DFT-r2SCAN predicts that the (100) facet of orthorhombic tantalum niobium nitride (TaNbN2) (Imm2, orthorhombic) (t_film = 7.3 Å) has a N(E) within ~0.2 eV of EF of 0.446 states/eV per atom.
DFT-r2SCAN predicts that the (010) facet of monoclinic intermetallic Fe3CoPdNi (Cm, monoclinic) (t_film = 3.6 Å) has a N(E) within ~0.2 eV of EF of 0.859 states/eV per atom, a spin polarization near the Fermi level of -71.64 % and a highest spin magnetic moment among all atomic sites of 3.176 μ_B.